Computed values

compound & space group & method & result \\
\hline
CaCu$_{10}$In & Pmmm & r2SCAN & quadrupole coupling size (In) 261 MHz; highest NQR line (In) 43.6 MHz \\
AgAsO$_5$Sn & C2/c & r2SCAN & quadrupole coupling size (As) 12.9 MHz; highest NQR line (As) 7.28 MHz \\
Cs$_2$NiP$_2$S$_6$ & P2$_1$/c & r2SCAN+rVV10 & quadrupole coupling size (Ni) 12.6 MHz; highest NQR line (Ni) 6.45 MHz; field gradient Vzz (P) -1.53 ×10²¹ V/m²; field gradient's asymmetry (P) 0.51 \\
AlGa$_2$MnSe$_6$ & C2/c & r2SCAN & quadrupole coupling size (Ga) 10.4 MHz; highest NQR line (Ga) 5.92 MHz; field gradient Vzz (Al) -1.36 ×10²¹ V/m²; field gradient's asymmetry (Al) 0.06; quadrupole coupling size (Al) 4.81 MHz; highest NQR line (Al) 1.44 MHz \\
AlInIrO$_6$ & P$\bar{3}$1c & r2SCAN & quadrupole coupling size (Al) 1.32 MHz; highest NQR line (Al) 0.394 MHz; field gradient Vzz (O) 7.49 ×10²¹ V/m²; field gradient's asymmetry (O) 0.44; quadrupole coupling size (O) 4.64 MHz; highest NQR line (O) 1.34 MHz \\
GaGeSr$_2$ & Amm2 & r2SCAN & quadrupole coupling size (Ge) 23.1 MHz; highest NQR line (Ge) 3.58 MHz \\
BiMg$_4$RbSb$_2$ & P4/mmm & r2SCAN+rVV10 & quadrupole coupling size (Mg) 8.46 MHz; highest NQR line (Mg) 2.49 MHz; field gradient Vzz (Bi) 6.45 ×10²¹ V/m²; field gradient's asymmetry (Bi) 0.00; quadrupole coupling size (Bi) 65.8 MHz; highest NQR line (Bi) 11.0 MHz \\
Ag$_2$BaGaIn & Imm2 & r2SCAN & quadrupole coupling size (In) 103 MHz; highest NQR line (In) 16.8 MHz; field gradient Vzz (Ga) -2.67 ×10²¹ V/m²; field gradient's asymmetry (Ga) 0.25; quadrupole coupling size (Ga) 11.0 MHz; highest NQR line (Ga) 5.57 MHz \\
ThRhGa & P-62m & r2SCAN & quadrupole coupling size (Ga) 23.4 MHz; highest NQR line (Ga) 11.8 MHz \\
MnNiIr2 & I4/mmm & r2SCAN & quadrupole coupling size (Ni) 3.26 MHz; highest NQR line (Ni) 1.63 MHz \\
CaInSn & P21/c & r2SCAN & quadrupole coupling size (In) 68.1 MHz; highest NQR line (In) 11.0 MHz; field gradient Vzz (Sn) 10.7 ×10²¹ V/m²; field gradient's asymmetry (Sn) 0.65 \\
GaIr$_2$Sr$_2$ & C2/c & r2SCAN & quadrupole coupling size (Ga) 36.2 MHz; highest NQR line (Ga) 19.6 MHz \\
Zr2NiRuSb2 & I-42d & r2SCAN & quadrupole coupling size (Ni) 1.10 MHz; highest NQR line (Ni) 0.548 MHz; field gradient Vzz (Ru) 0.59 ×10²¹ V/m²; field gradient's asymmetry (Ru) 0.00; quadrupole coupling size (Ru) 6.54 MHz; highest NQR line (Ru) 1.96 MHz \\
CuRh$_3$Zr$_2$ & P$\bar{3}$m1 & r2SCAN & quadrupole coupling size (Cu) 2.06 MHz; highest NQR line (Cu) 1.03 MHz \\
LiMnIO6 & P312 & r2SCAN & quadrupole coupling size (Mn) 7.90 MHz; highest NQR line (Mn) 2.37 MHz; field gradient Vzz (I) 3.57 ×10²¹ V/m²; field gradient's asymmetry (I) 0.05; quadrupole coupling size (I) 59.5 MHz; highest NQR line (I) 17.8 MHz \\
N$_2$SbSe$_2$ & C2/m & r2SCAN+rVV10 & quadrupole coupling size (N) 5.65 MHz; highest NQR line (N) 4.25 MHz \\